HSE06 predicts that the (10-10) surface of ZrNi2Si (P63/mmc) (10.2 Å film) has a N(E) within ~0.2 eV of EF of 0.477 states/eV per atom.